Calculated properties

DFT-r2SCAN gives Cl replacing C complexed with Mg replacing Si in 4H-SiC (4H host, defect with charge +1 and Cs point-group symmetry) (remark: the structure may be metastable in r2SCAN) a mean Mg–C distance (defect Mg to 3 C neighbours) of 2.012 angstrom and a net spin magnetic moment of 0 Bohr magnetons.